crystal & space group & case & observed & method & result \\
\hline
tetragonal Ru5FeTi2B2 & P4/mbm & - & - & r²SCAN & density 9.14 g/cm³; energy above competing phases -22 meV/atom; cohesive energy 6.33 eV/atom; states at Fermi level 0.48 per eV per atom \\
orthorhombic NiRuO4H2 & Fdd2 & - & - & r²SCAN+U & density 5.69 g/cm³; energy above competing phases 9 meV/atom \\
L1₂-ordered AgPt3 & - & - & - & r²SCAN & density 18.42 g/cm³; energy above competing phases 44 meV/atom; cohesive energy 4.97 eV/atom; states at Fermi level 0.81 per eV per atom \\
MnSb2O6 & P-31m & - & - & r²SCAN+rVV10 & density 6.07 g/cm³; energy above competing phases 46 meV/atom; cohesive energy 4.62 eV/atom \\
orthorhombic GaPt4Ba & Cmmm & - & - & r²SCAN & density 14.18 g/cm³; energy above competing phases -1 meV/atom; cohesive energy 5.32 eV/atom; states at Fermi level 0.41 per eV per atom \\
rhombohedral Ir6NiY2 & R-3m & - & - & r²SCAN & density 15.10 g/cm³; energy above competing phases 12 meV/atom; cohesive energy 6.76 eV/atom; states at Fermi level 0.78 per eV per atom \\
orthorhombic Ru3TiZr2As3 & Amm2 & - & - & r²SCAN & density 8.79 g/cm³; energy above competing phases 11 meV/atom; cohesive energy 5.73 eV/atom; states at Fermi level 0.60 per eV per atom \\
tetragonal Ir2BaGe2 & I4/mmm & - & - & r²SCAN & density 10.38 g/cm³; cohesive energy 5.50 eV/atom; states at Fermi level 0.20 per eV per atom \\
monoclinic ferric hydroxide & Cc & - & Fe(OH)3 (monoclinic, P21/c): density 3120 kg/m³; Fe(OH)3 (phase not stated): cohesive energy 2639.8 kJ/mol (standard enthalpy of atomisation at 298 K) & r²SCAN+rVV10 & density 3.45 g/cm³; energy above competing phases 29 meV/atom; cohesive energy 4.20 eV/atom \\
orthorhombic dinickel germanide & - & spin-unpolarized & - & r²SCAN & density 9.10 g/cm³; cohesive energy 4.65 eV/atom; states at Fermi level 0.51 per eV per atom \\
Pd4Pt8Te5 & I4/mmm & - & - & r²SCAN & density 13.43 g/cm³; cohesive energy 4.41 eV/atom; states at Fermi level 0.48 per eV per atom \\
orthorhombic Al2PtY & Cmcm & - & - & r²SCAN & density 7.38 g/cm³; energy above competing phases -28 meV/atom; cohesive energy 5.33 eV/atom; states at Fermi level 0.33 per eV per atom \\
KLaGeS4 & P21 & - & - & r²SCAN+rVV10 & density 3.43 g/cm³; energy above competing phases -27 meV/atom; cohesive energy 4.60 eV/atom \\
CeOs4B4 & P42/n & - & - & GGA-PBE & density 13.60 g/cm³; energy above competing phases -43 meV/atom; cohesive energy 7.41 eV/atom; states at Fermi level 0.08 per eV per atom \\
low-pressure magnesium boron nitride & - & - & density 2.39 g/cm³ (hexagonal, Mg3BN3(I), low-pressure phase) & r²SCAN & density 2.41 g/cm³; energy above competing phases 16 meV/atom; cohesive energy 4.71 eV/atom \\
orthorhombic AcPoCl & Pnma & - & - & r²SCAN+rVV10 & density 8.15 g/cm³; energy above competing phases 6 meV/atom; cohesive energy 4.79 eV/atom \\